Simulation summary

* CaPO3 (space group R-3, No. 148): r²SCAN+D3(BJ) strong optical absorption onset E_onset at 10 μm⁻¹ 2.884 eV, reflectance at 589 nm 18.83 %, refractive index at 589 nm 2.533, extinction coefficient at 589 nm 0.000, refractive index at 193 nm 2.085, extinction coefficient at 193 nm 0.558
* ordered Mg0.25Cd0.5Hg0.25S (space group I-42m, No. 121), +1.6% strain along [100], no Poisson relaxation: r2SCAN strong optical absorption onset E_onset at 10 μm⁻¹ 2.916 eV, reflectance at 589 nm 19.82 %, refractive index at 589 nm 2.579, extinction coefficient at 589 nm 0.241, refractive index at 193 nm 2.395, extinction coefficient at 193 nm 1.419